compound	system	functional	result
gaseous TaCl4(O2CH)	name: tetrachloro(formato)tantalum	ωB97X-D3(BJ)	max. bond angle Cl-Ta-O 156 degrees; O–Ta–O angle 60 degrees
gaseous TaCl4(OtBu)⁺	doublet, cation of: (tert-butoxo)tetrachlorotantalum	ωB97X-D3(BJ)	max. bond angle Cl-Ta-O 106 degrees
gaseous TaCl5(thf)⁻	doublet, anion of: pentachloro(tetrahydrofuran)tantalum	ωB97X-D3(BJ)	max. bond angle Cl-Ta-O 180 degrees
gaseous TaOCl3⁻	doublet, anion of: trichlorooxotantalum	ωB97X-D3(BJ)	max. bond angle Cl-Ta-O 114 degrees